Calculated properties

Task: estimate the r2SCAN+D3(BJ) result for a sheet of Hf4SSeTe6 (on the lattice of Mo4SSeTe6) (remark: doubtful).
Answer: work function 4.55 eV

Task: estimate the r2SCAN meta-GGA result for a freestanding sheet of NaGaSeTe (on the lattice of InGaSeTe) (remark: doubtful).
Answer: work function 4.77 eV

Q: What does r2SCAN meta-GGA give for a freestanding sheet of molybdenum disulfide (on the lattice of VS2)?
A: The work function is 5.21 eV.

Task: estimate the r2SCAN meta-GGA result for a sheet of VSnS4.
Answer: work function 6.40 eV

Task: estimate the r2SCAN meta-GGA result for a sheet of LaZrBr2 (+2.4% biaxial strain in its plane) (remark: doubtful).
Answer: work function 4.35 eV

Q: What does DFT-LDA give for a freestanding sheet of HfVSe2Te2 (remark: doubtful)?
A: The work function is 5.35 eV.

Q: What does GGA-PBEsol give for a freestanding sheet of VNbS4 (+1% biaxial strain in its plane) (remark: doubtful)?
A: The work function is 5.96 eV.

Task: estimate the GGA-PBEsol result for a sheet of LuNbSe6 (remark: doubtful).
Answer: work function 5.48 eV

Q: What does GGA-PBE give for a freestanding sheet of Sr2CoO2I2?
A: The work function is 4.41 eV.

Task: estimate the WC result for a freestanding sheet of ordered TiTe1.5S0.5 (-3% biaxial strain in its plane) (remark: doubtful).
Answer: work function 4.91 eV

Q: What does rev-vdW-DF2 give for a freestanding sheet of MnSiS3 (on the lattice of ZnSiS3) (remark: doubtful)?
A: The work function is 5.04 eV.

Q: What does r2SCAN+rVV10 give for a sheet of Nb2Mo2S5Se3?
A: The work function is 5.96 eV.

Q: What does GGA-PBEsol give for a freestanding sheet of Sr2CuO2I2 (+0.5% biaxial strain in its plane)?
A: The work function is 6.31 eV.

Q: What does DFT-LDA give for a freestanding sheet of tungsten disulfide?
A: The work function is 5.83 eV.

Task: estimate the GGA-PBEsol result for a freestanding sheet of ordered Sn0.5Si0.5Se2.
Answer: work function 5.53 eV

Task: estimate the GGA-PBE result for a freestanding sheet of vanadium(III) oxybromide (+4% uniaxial strain along a shortest lattice vector).
Answer: work function 5.04 eV

Task: estimate the GGA-PBE result for a freestanding sheet of MoTiSe3Te (remark: doubtful).
Answer: work function 4.51 eV

Q: What does GGA-PBE give for a freestanding sheet of Ga2SeTe2 (remark: doubtful)?
A: The work function is 5.37 eV.

Q: What does revPBE give for a sheet of HfZrNbSe6?
A: The work function is 5.03 eV.

Q: What does GGA-PBE give for a freestanding sheet of Hf4Se3S3Te2 (on the lattice of Pt4Se3S3Te2) (remark: doubtful)?
A: The work function is 5.06 eV.

Task: estimate the BLYP result for a freestanding sheet of NaGaSSe (remark: doubtful).
Answer: work function 5.25 eV

Q: What does DFT-LDA give for a sheet of CuAlPBr (+0.5% biaxial strain in its plane) (remark: doubtful)?
A: The work function is 4.68 eV.

Task: estimate the MS2 result for a freestanding sheet of WReS4.
Answer: work function 4.44 eV

Q: What does r2SCAN meta-GGA give for a freestanding sheet of ordered ZrTe1.5Se0.5?
A: The work function is 4.95 eV.

Q: What does DFT-LDA give for a freestanding sheet of NbMoSe3Te (remark: doubtful)?
A: The work function is 5.70 eV.

Q: What does PBEsol+SOC give for a freestanding sheet of TiReS4 (+1.5% biaxial strain in its plane)?
A: The work function is 5.86 eV.

Q: What does r2SCAN meta-GGA give for a sheet of SnHfSSe3 (remark: doubtful)?
A: The work function is 6.22 eV.

Task: estimate the DFT-LDA result for a sheet of CrS2.
Answer: work function 5.22 eV

Q: What does r2SCAN meta-GGA give for a freestanding sheet of Hf3S2Se2Te2 (+0.5% biaxial strain in its plane)?
A: The work function is 4.86 eV.

Q: What does GGA-PBEsol give for a sheet of TiPtSe2Te2 (+1% uniaxial strain along a shortest lattice vector) (remark: doubtful)?
A: The work function is 4.33 eV.

Task: estimate the GGA-PBEsol result for a freestanding sheet of TiSSe.
Answer: work function 5.49 eV

Q: What does GGA-PBE give for a freestanding sheet of VSeTe (+1.5% uniaxial strain in its plane, at right angles to a shortest lattice vector) (remark: doubtful)?
A: The work function is 5.22 eV.